First-principles data

Formula	System	Method	Calculated band gap [eV]
Al5GaN6	(10-10) slab, ~9 Å slab cut parallel to {11-20} of the hexagonal parent structure, with In occupying the outermost Al sites	HSE06@PBE	2.1